PW91 gives ZrTaC2 (P3m1) (remark: doubtful: it includes the strain energy of another functional's geometry) an energy relative to the ordered P3̄m1 structure of -24.97 meV/atom.